| compound | space group | case | method | substitution energy [eV] |
|---|---|---|---|---|
| Nb3Au2 | I4/mmm | Fe-on-Au substitution, substituted fraction x = 1/10 | SevenNet-l3i5 (machine-learned potential) | 0.43 |
| MgNiO2 | Pmmm | Mn substituting for Ni, 1 in 8 | r2SCAN+rVV10 | -1.37 |